strontium tin telluride (Sr₄SnTe₅) in R3̄m | WC (remark: doubtful: it includes the strain energy of another functional's geometry) | formation energy per atom -1.44 eV atom⁻¹
ordered Sn₀.₂₅Si₀.₂₅Ge₀.₅ in Pmm2 | HSE06 hybrid DFT | formation energy per atom 0.09 eV atom⁻¹
CdZnS2 in Cm | BEEF-vdW | formation energy per atom -0.77 eV atom⁻¹
KNa2Sb in R3m | WC (remark: doubtful: it includes the strain energy of another functional's geometry) | formation energy per atom -0.39 eV atom⁻¹
Ga₂GeS in I4̄2d | r2SCAN meta-GGA | formation energy per atom -0.39 eV atom⁻¹
InGaBSb₃ in Cc | DFT-LDA | formation energy per atom 0.12 eV atom⁻¹
Li₃VS₃Se in R3m | vdW-DF3-opt1 | formation energy per atom -1.14 eV atom⁻¹
Mg-Ta-Pd compound Mg₃TaPd₄ in P4/mmm | PET-OMat-S (machine-learned potential) | formation energy per atom -0.59 eV atom⁻¹
silver aluminum sulfide (AgAlS₂) in P3m1 | PET-OMAD-S (machine-learned potential) | formation energy per atom -0.73 eV atom⁻¹
Mg-Sc-Cu compound MgScCu in Cmcm | GGA-PBEsol | formation energy per atom -0.16 eV atom⁻¹
hafnium zirconium tantalum nitride (HfZrTa₂N₂) in Imma | BEEF-vdW | formation energy per atom -1.08 eV atom⁻¹
LaCo2In2B in P4/mmm | DFT-LDA (remark: doubtful: it includes the strain energy of another functional's geometry) | formation energy per atom -0.25 eV atom⁻¹